First-principles data

RhPb/GaN(0001) stack; r2SCAN; interface energy: 1.07 J/m²
R3m NiS(10-11) on P42/mnm NiF2(100); r2SCAN+rVV10; shortest distance across: 2.09 Å; interface dipole: -0.36 eV
NiGe on ZnO(000-1); r2SCAN; interface energy: 1.49 J/m²
film of In(101) on KBr(001) (rock salt type); r2SCAN+rVV10 with HSE06 band edges; electron barrier: 2.31 eV
Pt3Sn(111) on Ti-ended TiB2(0001) (aluminium diboride structure); r2SCAN+rVV10; work of separation: 5.12 J/m²; contact angle: 0 degrees; spacing: 2.30 Å
Co(0001) on TiO2(101) (anatase structure); r2SCAN+rVV10 (remark: this method failed a lab check: a work of adhesion's change between two substrates); work of separation: 1.11 J/m²; work of adhesion (at most twice the metal's surface energy): 1.11 J/m²; contact angle: 124 degrees
ScGe on AlAs(001); r2SCAN with HSE06 band edges (remark: this method failed its lab check); electron barrier: 0.37 eV; hole barrier: 1.62 eV
R-3c Al2O3(01-12) on P-4m2 HgCdTe2(100) [zincblende (110)]; r2SCAN+rVV10 with HSE06 band edges; valence offset (film less substrate): -3.11 eV; conduction offset (film less substrate): 4.65 eV